| Formula | Space group | System | Theory | Remark | Result |
|---|---|---|---|---|---|
| Mo(110)/a-Al₂O₃/Mo(110) stack with 6.2 extra O atoms per nm² | - | Mo atom (bonded to 1 O at 2.21 Å, 8 Mo at 2.53 to 3.30 Å and 1 Al at 2.78 Å; 2.0 Å from the defect's centre; in the electrode's outer plane) at an O vacancy (1.2 Å outside the electrode's outer plane) in a stack | r²SCAN ΔSCF | atoms' shifts narrowly missed their lab check; one small model of the interface; the stack has a lower, rebuilt form | ΔBE (Mo 3d, same atom, with defect minus without) -0.29 eV |
| molybdenite (moly disulfide) | P6₃/mmc, no. 194 | F atom occupying a S lattice site, 2H polytype, at the measured lattice, charge -1, atom: Mo with 1 F at 2.16 Å and 5 S at 2.39 to 2.41 Å, 2.2 Å from the defect | r²SCAN ΔSCF | such values missed their lab check, which had only other elements | Mo 3d binding energy shift with respect to the pristine bulk -0.33 eV; Mo 3d BE shift due to initial-state effects, relative to the perfect lattice -0.22 eV; core-hole screening component of the molybdenum 3d XPS chemical shift vs. the defect-free crystal -0.11 eV |